Computed values

With r²SCAN, we obtain for K2Pb2Ti2O7 [P-3, #147] a magnetic moment per atom of 0.00 μB/atom. Calculations on Bi2Al4O9 [Pbam] with GGA-PBEsol yield a magnetic moment per atom of 0.00 μB/atom. With r²SCAN, we obtain for GeMo2O6 [P42/mnm] a magnetic moment per atom of 0.00 μB/atom. With GGA-PBEsol, we obtain for Fe4GaSb [P-62m] a magnetic moment per atom of 1.21 μB/atom. With r2SCAN+rVV10, we obtain for HfNb3Se2 [Cm, #8] a magnetic moment per atom of 0.00 μB/atom. Calculations on LaCuO2 [P6_3/mmc, #194] with r²SCAN yield a magnetic moment per atom of 0.00 μB/atom. With HSE06+D3, we obtain for Ti13P2S27 [P1] a magnetic moment per atom of 0.00 μB/atom. Calculations on AcVO3 [C2/c, #15] with HSE yield a magnetic moment per atom of 0.00 μB/atom. With r2SCAN+rVV10, we obtain for KSrMg2Sn2 [P4/nmm, #129] a magnetic moment per atom of 0.00 μB/atom. Calculations on La12PtBi6Se5 [C2/m, #12] with r2SCAN+rVV10 (remark: the magnetic order is undecided) yield a magnetic moment per atom of 0.08 μB/atom. With r²SCAN, we obtain for Sr4Ti3GeO12 [Im-3m] a magnetic moment per atom of 0.00 μB/atom. With r²SCAN, we obtain for Cs2AgScI6 [I4/m, #87] a magnetic moment per atom of 0.00 μB/atom. Calculations on AgIr(SO4)2 [C2/m, #12] with HSE yield a magnetic moment per atom of 0.00 μB/atom. With r2SCAN+rVV10, we obtain for Rh2SnSb2 [P6_3/mmc, #194] a magnetic moment per atom of 0.00 μB/atom. With r2SCAN+rVV10, we obtain for chalcopyrite MgSnSb2 a magnetic moment per atom of 0.00 μB/atom. With r²SCAN, we obtain for Sc2Hf3CN4 [Cmcm] a magnetic moment per atom of 0.00 μB/atom. With r²SCAN, we obtain for Cu2SiO3 [P222_1, #17] a magnetic moment per atom of 0.00 μB/atom. With r²SCAN, we obtain for MgNiW4N8 [P2/m, #10] a magnetic moment per atom of 0.00 μB/atom. Calculations on CuSb4I11Br8Cl24 [P-1, #2] with rev-vdW-DF2 yield a magnetic moment per atom of 0.00 μB/atom. Calculations on PbBiCuO2Te [P4/nmm, #129] with r2SCAN+rVV10 yield a magnetic moment per atom of 0.00 μB/atom. With HSEsol, we obtain for Cs30CdGe32 [P2] a magnetic moment per atom of 0.00 μB/atom. With r²SCAN, we obtain for HgTiO3 [P-1] a magnetic moment per atom of 0.00 μB/atom. Calculations on TlSrPb2SnV3O12 [P-1, #2] with r²SCAN yield a magnetic moment per atom of 0.00 μB/atom. Calculations on Sc3ON2 [P6_3/mmc, #194] with r²SCAN yield a magnetic moment per atom of 0.00 μB/atom. With r2SCAN+rVV10, we obtain for TaAg3Po4 [P-43m, #215] a magnetic moment per atom of 0.00 μB/atom. With r²SCAN, we obtain for RbTlSr2TiNb2O10 [Cc, #9] a magnetic moment per atom of 0.00 μB/atom. With r²SCAN, we obtain for NaTi2N3 [P-3m1, #164] a magnetic moment per atom of 0.00 μB/atom. Calculations on Zr4SiC3 [P6_3/mmc, #194] with r²SCAN yield a magnetic moment per atom of 0.00 μB/atom. With r²SCAN, we obtain for Sc4Zr4In [I4/mmm, #139] (remark: the magnetic order is undecided) a magnetic moment per atom of 0.00 μB/atom. Calculations on HgZn6O7 [R3] with r2SCAN+rVV10 yield a magnetic moment per atom of 0.00 μB/atom. Calculations on BaCd2As2 [I4/mmm] with r2SCAN+rVV10 yield a magnetic moment per atom of 0.00 μB/atom. With r²SCAN, we obtain for BaPdPt2 [C2/m, #12] a magnetic moment per atom of 0.00 μB/atom.